Compound & System & Functional & Remark & Result \\
\hline
amorphous InGaZnO$_4$ generated with a cooling rate of 3 K/ps & Zn atom (bonded to 4 O; 3.76 Å from the defect) at interstitial H (charge +1; as a hydroxyl; nearest metals Zn at 2.4 Å, Zn at 2.5 Å, In at 2.7 Å, Ga at 2.7 Å and Zn at 2.8 Å) & HSE06 on r²SCAN geometries & such values missed their lab check; a learned potential made the glass; includes a lasting rearrangement of the glass & electric quadrupole interaction constant C_Q(⁶⁷Zn) -10.0 MHz \\
In-Ga-Zn oxide (amorphous, 5:1:6 metal atomic ratio) & Zn atom (bonded to 4 O at 1.97 to 2.06 Å), quenched, defect-free, sample ID 1 & r2SCAN & such values missed their lab check; a learned potential made the glass & electric quadrupole interaction constant C_Q(⁶⁷Zn) 32.3 MHz; quadrupolar asymmetry parameter η$_Q$ 0.43 \\
indium zinc oxide (amorphous, 1 In per 3 Zn) & Zn atom (bonded to 5 O; 2.89 Å from the defect) at interstitial H (charge -1; as a hydroxyl; nearest metals Zn at 2.3 Å, Zn at 2.4 Å, Zn at 2.5 Å, Zn at 2.7 Å and Zn at 2.9 Å) & r2SCAN & such values missed their lab check; a learned potential made the glass; it may ionize in a larger cell; metals trap two of the electrons, and in HSE06 such forms are almost never as stable as charge +1; includes a lasting rearrangement of the glass & electric quadrupole interaction constant C_Q(⁶⁷Zn) 24.5 MHz; quadrupolar asymmetry parameter η$_Q$ 0.14 \\
In-Ga-Zn oxide (amorphous, 1:1:2 metal atomic ratio) & Zn atom (bonded to 4 O at 1.95 to 2.17 Å), quenched, defect-free, sample ID 4 & LAK on r²SCAN geometries & such values missed their lab check; a learned potential made the glass & electric quadrupole interaction constant C_Q(⁶⁷Zn) 24.1 MHz \\
In-Ga-Zn oxide (amorphous, 2:1:2 metal atomic ratio) & Zn atom (bonded to 4 O; 3.41 Å from the defect) at an O vacancy holding two H (charge 0; as two H on metals; the missing O was bonded to 3 In and 1 Ga; nearest metals Ga at 1.9 Å, In at 2.3 Å, In at 2.6 Å, In at 2.6 Å and Ga at 3.3 Å) & LAK on r²SCAN geometries & such values missed their lab check; a learned potential made the glass & electric quadrupole interaction constant C_Q(⁶⁷Zn) 22.3 MHz \\
In-Ga-Zn oxide (amorphous, 2:2:1 metal atomic ratio) & Zn atom (neighbours O at 1.92, 1.93 and 2.05 Å; H at 1.64 Å; nearest metal In at 3.03 Å; 1.64 Å from the defect) at interstitial H (charge -1; as H on metal; nearest metals Zn at 1.6 Å, In at 1.9 Å, In at 3.0 Å, Zn at 3.3 Å and Zn at 3.3 Å) & HSE06 on r²SCAN geometries & such values missed their lab check; a learned potential made the glass; usually not the lowest form at this charge; includes a lasting rearrangement of the glass & electric quadrupole interaction constant C_Q(⁶⁷Zn) 16.3 MHz; quadrupolar asymmetry parameter η$_Q$ 0.86 \\
amorphous In-Ga-Zn oxide (In:Ga:Zn = 1:3:2) & Zn atom (bonded to 4 O; 2.79 Å from the defect) at interstitial H (charge -1; as H on metal; nearest metals Ga at 1.6 Å, Ga at 2.5 Å, Zn at 2.8 Å, Zn at 2.9 Å and Zn at 3.4 Å) & r2SCAN & such values missed their lab check; a learned potential made the glass; usually not the lowest form at this charge; includes a lasting rearrangement of the glass & electric quadrupole interaction constant C_Q(⁶⁷Zn) -13.4 MHz; quadrupolar asymmetry parameter η$_Q$ 0.82 \\
indium zinc oxide (amorphous, 1 In per 5 Zn) & Zn atom (neighbours O at 1.96, 2.02 and 2.03 Å; H at 1.66 Å; nearest metal Zn at 2.83 Å; 1.66 Å from the defect) at an O vacancy holding one H (charge +1; as H on metal; the missing O was bonded to 4 Zn; nearest metals Zn at 2.0 Å, Zn at 2.1 Å, Zn at 2.2 Å, Zn at 2.6 Å and Zn at 3.6 Å) & HSE06 on r²SCAN geometries & such values missed their lab check; a learned potential made the glass; includes a lasting rearrangement of the glass & electric quadrupole interaction constant C_Q(⁶⁷Zn) -19.7 MHz; quadrupolar asymmetry parameter η$_Q$ 0.84 \\
amorphous In-Ga-Zn oxide (In:Ga:Zn = 2:1:1) & Zn atom (bonded to 4 O at 1.97 to 2.04 Å), defect-free, quenched sample 3 & r2SCAN & such values missed their lab check; a learned potential made the glass & electric quadrupole interaction constant C_Q(⁶⁷Zn) 18.2 MHz; quadrupolar asymmetry parameter η$_Q$ 0.77 \\
In-Ga-Zn oxide (amorphous, 1:3:6 metal atomic ratio) & Zn atom (bonded to 4 O; 3.79 Å from the defect) at an O vacancy (charge 0; the missing O was bonded to 4 Zn; nearest metals Zn at 1.6 Å, Zn at 1.7 Å, Zn at 1.8 Å, Zn at 1.9 Å and Zn at 2.7 Å) & LAK on r²SCAN geometries & such values missed their lab check; a learned potential made the glass & electric quadrupole interaction constant C_Q(⁶⁷Zn) -17.7 MHz \\
amorphous In-Ga-Zn oxide (In:Ga:Zn = 3:1:2) & Zn atom (bonded to 4 O at 1.93 to 2.14 Å), defect-free, quenched sample 6 & LAK on r²SCAN geometries & such values missed their lab check; a learned potential made the glass & electric quadrupole interaction constant C_Q(⁶⁷Zn) 30.9 MHz \\
In-Ga-Zn oxide (amorphous, 1:1:4 metal atomic ratio) & Zn atom (bonded to 4 O at 1.94 to 2.14 Å), quenched, defect-free, sample ID 2 & HSE06 on r²SCAN geometries & such values missed their lab check; a learned potential made the glass & electric quadrupole interaction constant C_Q(⁶⁷Zn) 33.5 MHz \\